PET-OMat-S (machine-learned potential) predicts that Ag₂CuSn (100) (#31) (slab thickness = 4.7 Å) has a surface energy of 0.6 J/m2. DFT (LDA) predicts that HgPt₃ (111) (#221) (slab thickness = 11.6 Å) (remark: doubtful: it includes the strain energy of another functional's geometry) has a surface energy of 1.5 J/m2. DFT (LDA) gives an atomically thin sheet of ordered As₂Se₀.₅S₂.₅ an E_vac − E_CBM of 3.7 eV. PBE+D3(BJ) gives a sheet of PdAs2 (I4/mmm) (3 layers) (remark: doubtful) an energy of cleavage of 1.1 J/m2. DFT-PBEsol gives a neutral Ta vacancy in TaSiC2 (P63mc) (32-atom cell) a DOS within ~0.4 eV of E_F of 0.270 states/eV per atom. DFT-PBE predicts that ordered Ti₀.₅Zr₀.₅O₂ (#125) has a conduction-band effective mass of 3.15 m₀. PBE+rVV10L gives an atomically thin sheet of Ga₂In₂SSe₃ (#8) (1-layer slab) (remark: doubtful) an IP of 6.2 eV. PBE+D3(BJ) gives an atomically thin sheet of HfSSe (#12) (3-layer slab) an E_vac − E_CBM of 5.2 eV. PBE+D3(BJ) gives an atomically thin sheet of Mo₃Se₂Te₆W (#6) (1-layer slab) an energy of cleavage of 0.6 J/m2. DFT-PBE predicts that a neutral Cu antisite on the Si site in AlCuSe₄Si (#82) (35-atom supercell, referenced to the pure elements) has a ΔE_f of 2.0 eV. DFT (LDA) predicts that a sheet of SnGeSe4 (P2/m) (4 layers) (remark: doubtful) has a WF of 6.0 eV. MACE-MPA-0 (machine-learned potential) gives Sn (I4/mmm) a second-order elastic constant C44 of 15.75 GPa. DFT-PBEsol predicts that Bi substituting for Mo in 2H-MoS2 (P63/mmc) (1 in 8) (remark: doubtful: it includes the strain energy of another functional's geometry) has a substitutional energy of 7.1 eV. DFT-PBE predicts that N₃Ti₂Zr (001) (#71) (slab thickness = 13.9 Å) has a WF of 3.3 eV. DFT (LDA) predicts that a sheet of TiSnS4 (P2/m) (1 layer) has a DOS within ~0.2 eV of E_F of 0.158 states/eV per atom. PET-OMat-S (machine-learned potential) predicts that AlAs₂Ga₅PSb₃ (#6) has a B_0 of 53 GPa. EAM (force field) gives Mo₂Ta₂W (#8) a B_0 of 247 GPa. SevenNet-l3i5 (machine-learned potential) gives a neutral C vacancy defect (next to 6 Hf) in Al₄C₅Hf₂ (#166) (33-atom supercell, referenced to the pure elements) a ΔE_f of 1.4 eV. DFT (LDA) gives VMoNi4 (C2/m) a computed band gap of 0.0 eV. HSE06@PBE predicts that AlGaIn₃P₅ (010) (#8) (slab thickness = 6.0 Å) has an IP of 5.8 eV. rev-vdW-DF2 predicts that a sheet of Sn2SSe (Amm2) (2 layers) has a conduction-band effective mass of 0.11 m₀. DFT-PBEsol gives half-Heusler ScPdSb (F-43m) a formation energy per atom of -1.1 eV atom⁻¹. HSE06@PBE gives HgMg₃S₂Se₂ (112̄0) (#156) (slab thickness = 8.3 Å) an E_vac − E_CBM of 3.7 eV. PBE+D4 predicts that a neutral In vacancy defect (site 3 of 3) in ordered In₀.₅Ga₀.₅Te (#6) (24-atom supercell, referenced to the pure elements) (remark: doubtful: it includes the strain energy of another functional's geometry) has a ΔE_f of 0.4 eV.